Sn3ZrS6Te2 (Cm), substitutional P on the S site (site 2 of 4), sublattice concentration 1/12 by HSE06 -> substitution energy 1.30 eV
ordered Mg0.625Zn0.375 (P6_3/mcm), neutral He at an interstitial site, cell size N_atoms = 32 by r²SCAN -> maximum atomic displacement in the host lattice 0.218 Å
SnPo(110) slab (F-43m), 5.1 Å thick film by r²SCAN -> E_vac − E_CBM 3.71 eV
strontium tantalum oxide (SrTa4O11) (P6_322), substitutional Ir on the Ta site (site 2 of 2), sublattice concentration 1/8 by vdW-DF-C09 -> total magnetic moment per cell 2 μB, maximum local spin moment 1.013 μB
intermetallic W2Ru3Ir3 (P-6m2) by PBEsol -> electronic density of states near the Fermi level (within about 0.4 eV) 0.575 states/eV per atom
intermetallic AuAg4In7 (Amm2), neutral Au self-interstitial, 24-atom cell, μi = μi(pure element) by MACE-MPA-0 (machine-learned potential) -> defect formation energy -0.29 eV
ordered Cd0.75Zn0.25S0.25Te0.75 (R3m) by PBEsol -> atomic volume 30.1 Å³ per atom
Cu7GaAl4 (P-1), neutral Ga-on-Al antisite (next to 4 Al and 8 Cu), 24-atom cell, from the pure elements by PET-MAD-S 1.6 (machine-learned potential) -> defect formation energy 0.24 eV
NiAu4Ag (P4/mmm), (101) surface, 11.1 Å film by HSE06 -> electron work function 4.84 eV
K2Cu2SiC3 (I4mm) by PBEsol -> atomic volume 25.1 Å³ per atom
sodium beryllium phosphide (NaBeP) (P6_3/mmc), (11-20) surface, 9.2 Å thick film by r²SCAN -> ionization energy 4.84 eV
Mg2Pd5Ag3Au2 (Cm) by EAM (force field) -> atomic volume 16.5 Å³ per atom